Crystal	Case	Method	Remark	Shortest O-Ta bond length between adsorbate and surface [Å]
HCHO on a distorted clean cubic TaN(100) surface	0.65 intact molecules per nm²	RPBE	the thin slab distorts; the surface is metastable, as it has a lower form	1.93
acetic acid vapor adsorbed on unpassivated Ta(110)	0.81 intact molecules per nm²	rev-vdW-DF2	at best metastable, as a reacted form is lower in r2SCAN+rVV10	2.13